| Formula | System | Theory | Remark | Local s spin magnetization inside the PAW sphere [electrons] | p spin population ρp inside the atom's PAW sphere [electrons] | d-orbital spin population in the atom's PAW sphere [electrons] |
|---|---|---|---|---|---|---|
| amorphous InGaZnO4 (cooled at 3 K/ps) | In atom (neighbours O at 2.05, 2.09, 2.12, 2.21, 2.40 and 2.42 Å; nearest metal Zn at 3.12 Å; 3.22 Å from the defect) at interstitial H (charge 0; as H on metal; nearest metals Zn at 1.8 Å, Ga at 2.2 Å, Zn at 2.4 Å, Zn at 2.6 Å and Ga at 2.7 Å) | HSE06 on r2SCAN geometries | a learned potential made the glass; this form is never the stable one in HSE06 | -0.001 | -0.001 | 0.000 |